Computed values

DFT-HSE06 run on SrYb2SbBr3 (P4/mmm, no. 123) finished: theoretical min. direct gap = 1.72 eV, theoretical band gap including spin-orbit coupling = 1.45 eV, theoretical SOC-corrected minimum direct gap = 1.45 eV
DFT-r2SCAN run on Ba2ZnSe2F2 (P-4m2, no. 115) finished: theoretical min. direct gap = 2.28 eV
r2SCAN+rVV10 run on Pb2AcAgS4 (Cmcm, no. 63) finished: theoretical min. direct gap = 1.63 eV, theoretical band gap including spin-orbit coupling = 1.21 eV
DFT-HSE06 run on K2CuCl3F (Amm2, no. 38) finished: theoretical min. direct gap = 3.28 eV
DFT-HSE06 run on NaBaP3O9·3H2O (P-1, no. 2) finished: theoretical min. direct gap = 7.27 eV, theoretical band gap including spin-orbit coupling = 7.23 eV
DFT-HSE06 run on KNaLaTaO5 (P4/nmm, no. 129) finished: theoretical min. direct gap = 5.21 eV, theoretical band gap including spin-orbit coupling = 5.15 eV, theoretical SOC-corrected minimum direct gap = 5.21 eV
r2SCAN+rVV10 run on Hg2TcI8 (C2/m) finished: theoretical min. direct gap = 0.77 eV, theoretical band gap including spin-orbit coupling = 0.41 eV
DFT-HSE06 run on Ba3CoN2F (P4/mmm, no. 123) finished: theoretical min. direct gap = 0.27 eV